Calculated properties

Within LAK + Boltzmann transport with a constant mean free path, Zr3O in R-3c (r2SCAN structure) (remark: not checked against measurements) is found to have an orbital magnetoresistance with the field perpendicular to the current (three-axis average, field × mean free path = 100 T nm) of 2.6 %, an orbital magnetoresistance with the field perpendicular to the current (three-axis average, field × mean free path = 1000 T nm) of 63 %, an orbital Δρ_∥/ρ_0 averaged over three axes at Bℓ = 100 T·nm of 0.96 % and an orbital Δρ_∥/ρ_0 averaged over three axes at Bℓ = 1000 T·nm of 12 %. Within r2SCAN meta-GGA, an O atom (neighbours Ga at 1.89 Å (which has 4 O), In at 2.14 Å (6 O), Ga at 2.18 Å (5 O), In at 2.37 Å (6 O); 2.63 Å from the defect) at interstitial H (charge -1; as H on metal; nearest metals Ga at 1.8 Å, In at 2.0 Å, In at 2.7 Å, In at 3.1 Å and In at 3.4 Å) in amorphous In-Ga oxide (In:Ga = 1:1) (remark: not checked against measurements; a learned potential made the glass; usually not the lowest form at this charge; includes a lasting rearrangement of the glass; without the cell's charged background, about 0.2 eV higher per unit of positive charge; with the core hole its sign may differ) is found to have an initial-state O 1s core-level binding energy shift relative to the O average in the defect-free film of -0.13 eV and a ΔE_B(O 1s, initial state) with respect to the same site in the defect-free cell of 0.40 eV. an O vacancy holding one H in amorphous In-Ga-Zn oxide (In:Ga:Zn = 2:1:1) was studied in HSE06 hybrid DFT (remark: a learned potential made the glass; not checked against measurements; leaves out levels buried in the valence band; some of its traps are shallow in r2SCAN, and may ionise in a larger cell), where its σ_sites of the occupied KS defect level, charge -1 equals 0.37 eV. Within r2SCAN meta-GGA, the recoil ejection of Cl from the surface of Cl-modified (100) Si (2×1 reconstruction, starting termination of 1 OH + 1 H per dimer, OH on one side of the row only, 2.5 Cl-for-OH substitutions per nm²) (Cl atom 0.16 Å below the topmost atom, with 1 Cl-Si bond to the surface, recoil along the outward surface normal, 1.18 nm² cell, 0 K) (remark: Bader's method divides the host's own bonds unreliably) is found to have an average net atomic charge (Bader) per Si atom bonded to it before the recoil is applied of 0.63 e. An ordered monolayer of the sulfonic acid C12H26O3S (R-SO3H → RSO3* + H*, R = dodecyl, H* on a surface anion) on unfunctionalized Cu2O(111) (packing density 4.84 molecules/nm², 3 per supercell) was studied in optB88-vdW on rev-vdW-DF2 geometries (remark: this kind of calculation missed its lab check; such changes were mostly too negative; a non-stoichiometric surface may be more stable; not every molecule is bonded to the surface; protons moved, so the layer isn't quite the equation's product; includes a rearrangement of the surface), where its ΔΦ (vacuum level shift, no band bending) equals -0.41 eV. amorphous In_3W_1Zn_2O_x was studied in HISS (remark: a learned potential made the glass; not checked against measurements; larger cells give narrower gaps), where its theoretical bandgap with tail states included equals 3.80 eV. layered hexagonal (held flat) AlN with B on 8.33% of the cation sites (clamped to the wurtzite phase's (0001) plane at -2% biaxial strain, one quasi-random Al44B4N48 cell) was studied in DFT-LDA (remark: not checked against measurements), where its a-axis length equals 2.985 angstrom and its unit-cell edge c equals 4.678 angstrom. Within PBEsol on r2SCAN+rVV10 geometries, a (111) superlattice of rock-salt MgO and BeO (1 and 1 cation planes in turn, stress-free, space group R32, pseudocubic axes a ≤ b ≤ c) (remark: not checked against measurements; the rock-salt cell is probably only metastable; the structure is a saddle, not a minimum) is found to have a site-averaged aa component of the Mg Born effective charge tensor of 1.99 e, a mean Born charge of magnesium in the b direction of 1.99 e, a mean cc component of the Born effective charge tensor of Mg of 1.99 e, a site-averaged aa component of the Be Born effective charge tensor of 2.09 e, a mean Born charge of beryllium in the b direction of 2.09 e and a mean cc component of the Born effective charge tensor of Be of 2.09 e. one Pt atom on free-standing monolayer 1H-MoS2 with two S vacancies, one in each face and as close as they can be was studied in HSE06+rVV10 on r2SCAN+rVV10 geometries (remark: the same calculation in r2SCAN+rVV10 missed its lab check), where its E_b at the lowest-energy site, relative to the free atom (positive = bound) equals 5.37 eV, its transition-state energy for penetration relative to the free atom equals -2.72 eV, its energy change from an adatom on the pristine sheet to the most stable site equals -2.49 eV and its energy of the penetration transition state referenced to the adatom on the pristine sheet equals 0.16 eV. Within GGA-PBEsol, an anatase TiO2 supercell of 12 formula units with 2 Ti replaced by Nd and 1 O vacancy (most stable of the configurations tested, unstressed, P1 space group) (remark: not checked against measurements; the anatase cell is partly reconstructed) is found to have a frequency of the lowest optical mode at Γ in the 35-atom cell without LO-TO splitting of 58 cm-1 and a highest optic-mode wavenumber at the Brillouin-zone centre (cell of 35 atoms, LO–TO splitting omitted) of 875 cm-1. the reaction 28 TiAl(s) + Al(C2H5)3(g) → 29/2 TiAl2(s) + 15/2 TiH2(s) + 6 TiC(s) was studied in r2SCAN+rVV10//rev-vdW-DF2 (remark: this method missed its lab check, putting depositions too far uphill), where its ΔE_rxn (electronic) equals -18.50 eV, its free energy change of the reaction at 200 °C, 1 bar of each gas equals -17.09 eV, its free energy change of the reaction at 300 °C, 1 bar of each gas equals -16.57 eV and its free energy change of the reaction at 400 °C, 1 bar of each gas equals -16.07 eV. Within HISS, V_O in a-In-Ga-Zn-O (In:Ga:Zn = 3:1:2) (simulation cell of 168 atoms, sample ID 1) (remark: a learned potential made the glass; not checked against measurements; corrected for the glass's own relaxation) is found to have a (+2/0) charge transition level below the conduction band minimum, between the most stable site of each charge state of -0.34 eV. Within ωB97M-V//ωB97X-D3(BJ), gaseous OF2 (name: oxygen difluoride) is found to have an O 2p weight in the hole orbital created by vertical ionization of 62 %, a F 2p weight in the hole orbital created by vertical ionization of 38 % and a r.m.s. radius of the orbital that loses an electron on vertical ionisation of 1.1 angstrom. the polar o-phase of HfO2 (Pca2₁) ((111)-oriented film, -1% biaxial strain) was studied in r2SCAN+rVV10, where its average Bader charge per Hf atom equals 2.73 e and its average Bader charge per O atom equals -1.36 e. Within r2SCAN+rVV10 on rescaled rev-vdW-DF2 geometries, one W atom filling a monovacancy 2.2 Å beneath the Ir(111) surface (remark: the same calculation in rev-vdW-DF2 missed its lab check on pure metals) is found to have a W-for-Ir substitution energy vs. solid tungsten and iridium of -1.84 eV and an impurity segregation energy, E(this site) − E(same site type 4.4 Å deep) of -0.54 eV. Within r2SCAN+rVV10 on r2SCAN geometries, an extra Ir atom in hydrogenated amorphous silicon nitride (SiN:H) with 20% H (Fermi level at mid-gap) (remark: not checked against measurements; the glass is a bond-switching model; no lower charge was tried) is found to have a preferred charge state of -1 e. Within r2SCAN-D4/SMD//B3LYP-D4, the aqueous cleavage of the Si-H bond of Si-H at a corner of a ten-atom cage cut from silicon and capped with H, as on a (111) face (a cluster model of silicon) by HF (1 M etchant, +3 explicit H2O, direct reaction, no adduct formed) (remark: this method missed its lab check) is found to have a free energy of activation ΔG_act (25 °C, max. rise from reactants or any prior minimum) of 107.4 kJ/mol and a decadic logarithm of the Eyring–Polanyi rate per bond in s⁻¹ at 25 °C with etchant at 1 mol dm⁻³ of -6.0. An O atom (bonded to 2 In and 1 Ga at 1.89 to 2.40 Å) in InGaZnO4 (amorphous, low density, 5.24 g/cm³) (quenched structure 1, no defects) was studied in LAK on r2SCAN geometries (remark: such values missed their lab check; a learned potential made the glass), where its oxygen-17 quadrupolar coupling C_Q equals -2.84 MHz. LiPt in P-6m2 was studied in HSE06 hybrid DFT (remark: not checked against measurements), where its ρ₀λ product along a (constant mean free path approximation) equals 7.13 ×10⁻¹⁶ Ω m², its ρλ along the c axis at constant λ equals 32.1 ×10⁻¹⁶ Ω m² and its (ρ₀λ)_avg, average over transport directions, constant mean free path equals 9.62 ×10⁻¹⁶ Ω m². Within ωB97X-D3(BJ), the reactant complex of the gas-phase reaction MoO2Br2 + cyclo[NHSiH2NHSiH2] → MoO(cyclo[NSiH2NHSiH2])(OH)Br2 (singlet; second reactant: a molecular model of a silazane ring of two Si; surface modeled: silicon nitride) is found to have a sum of Hirshfeld charges on the atoms of the first reactant of -0.20 e. one Ag atom on free-standing 1L 1H-MoS2 with a 21.8°-misoriented 5-7 tilt boundary with Mo-Mo bonds (at its adsorption site) was studied in r2SCAN+rVV10 (remark: this method missed its lab check), where its magnitude of z relative to the sheet midplane equals 2.43 angstrom. Within r2SCAN meta-GGA, the hydrogen–vacancy complex (H_{i}–Vac_{O}) in bixbyite yttrium sesquioxide (charge state -1) (remark: such values missed their lab check, which had only other elements) is found to have an initial-state Y 3d core-level shift (CLS, binding-energy scale) from pristine bulk for one atom in the shell 4.1 Å from the defect center, higher in value of the shell's 2 site classes of -0.23 eV, an Y 3d E_B(defective) − E_B(pristine) in the initial-state picture for an atom 4.2 Å from the defect centre of -0.08 eV, an Y 3d E_B(defective) − E_B(pristine) in the initial-state picture for an atom 5.4 Å from the defect centre of -0.33 eV and an Y 3d E_B(defective) − E_B(pristine) in the initial-state picture for an atom 5.5 Å from the defect centre of -0.31 eV. The oxygen–chlorine complex (O_{i}–Cl_{O}) in α-aluminum(III) oxide (charge -1, atom: O with 4 Al at 1.86 to 1.92 Å and 3 O at 2.13 to 2.26 Å, part of the defect) was studied in r2SCAN ΔSCF (remark: such values missed their lab check), where its O 1s binding energy shift with respect to the pristine bulk equals -1.80 eV, its initial-state component of the oxygen 1s XPS chemical shift, referenced to the defect-free host equals -1.83 eV and its final-state relaxation contribution to the O 1s BE shift from the perfect-lattice value equals 0.03 eV. Within ωB97M-V/SMD//B3LYP-D4 with no outer waters, aqueous [Ru(SO4)2(H2O)4]⁻ (octahedral, doublet, ligand bound by 2 sulfuryl O; ligand, in any protonation state: sulfate) is found to have an intrinsic atomic orbital partial charge on ruthenium of 1.35 e, an IAO ligand charge q(SO4), mean per ligand of -1.45 e, a mean q_IAO per H₂O ligand of 0.14 e, a partial charge on the most positive H atom from intrinsic atomic orbital analysis of 0.440 e and an atomic spin population of ruthenium of 0.90. Within rev-vdW-DF2, dissociation of H from adsorbed AlH3(N(CH3)3), leaving AlH2(N(CH3)3)* with H* also adsorbed, at Cu(111) (remark: this method puts whole depositions too far uphill) is found to have a ΔE_rxn (species adsorbed separately) of -0.12 eV. An O atom (bonded to 2 In and 1 Ga; 2.97 Å from the defect) at an O vacancy holding two H (charge +2; as one H on metal and a hydroxyl; the missing O was bonded to 1 In and 3 Zn; nearest metals In at 2.0 Å, Zn at 2.1 Å, Zn at 2.3 Å, Zn at 2.8 Å and Zn at 3.1 Å) in amorphous InGaZnO_x (In/Ga/Zn molar ratio 3/1/1) was studied in r2SCAN meta-GGA (remark: such values missed their lab check; a learned potential made the glass), where its oxygen-17 quadrupolar coupling C_Q equals 3.17 MHz and its electric field gradient asymmetry parameter equals 0.51. MoF6 adsorbed on a full inhibitor layer of acetic acid (bound by AcOH → C2H3O2* + ½ H2; 5.6 per nm²), less one molecule per cell, on clean TiN (100) facet (1.78 nm² supercell) was studied in r2SCAN+rVV10, where its closest approach of the molecule's F to any surface Ti atom equals 1.98 angstrom, its height of the precursor's Mo relative to the undisturbed layer's topmost non-H atom equals -0.5 angstrom and its net charge of the adsorbed molecule by Bader charge analysis equals -1.41 e. gaseous V(OMe) (name: methoxovanadium) was studied in ωB97M-V//ωB97X-D3(BJ), where its V 4s weight in the hole orbital created by vertical ionization equals 69 %, its V 3d weight in the hole orbital created by vertical ionization equals 21 %, its vacated-MO fraction outside the free atoms' occupied AO shells (vertical ionization) equals 7 % and its r.m.s. radius of the orbital that loses an electron on vertical ionisation equals 1.8 angstrom. the reaction Rh(acac)(cod)* → Rh(cod)* + acac* on Rh(111) precovered with 3.8 NH per nm² (1.57 nm² cell, acac: acetylacetonate, cod: 1,5-cyclooctadiene) was studied in harmonic transition-state theory on rev-vdW-DF2 (remark: this method missed its lab check on clean surfaces' barriers; DFT didn't follow the whole path; may be too fast, as any rise to the separated fragments isn't counted), where its log10 of the forward rate coefficient in s⁻¹ at 200 °C equals 9.8, its log10 of the forward rate coefficient in s⁻¹ at 300 °C equals 10.5 and its log10 of the forward rate coefficient in s⁻¹ at 400 °C equals 10.9. nitrogen interstitial in an ruthenium(0001)/amorphous Al2O3/ruthenium(0001) stack (1.1 angstrom from the electrode's outer atomic plane at interface no. 1, 10.5×10¹³ per square centimetre) was studied in LAK (remark: one site in one model; only its sign was checked against measurements), where its change in the barrier to electrons at the gate electrode (positive when the effective work function goes up) equals -0.02 eV. Within ωB97M(2)//PBE0-D3(BJ), the gas-phase reaction Co(EtCp)2 + NH3 → Co(EtCp)(NH2) + EtCpH (remark: not checked against measurements; the saddle lies below the separated products; a ground state's spin is unsure; the products need a change of spin; the barrier from the reactants' complex may be much higher) is found to have a H_TS − ΣH(separated reactants) at 298 K, one step of 172.3 kJ/mol. Within HSE06 ΔSCF on r2SCAN geometries, molybdenum incorporated on the aluminum sublattice in AlN (aluminium nitride) (charge +3, atom: Al with 4 N at 1.86 to 2.02 Å, 3.2 Å from the defect) (remark: such values missed their lab check, which had only other elements) is found to have an Al 2p binding energy shift with respect to the pristine bulk of 1.69 eV.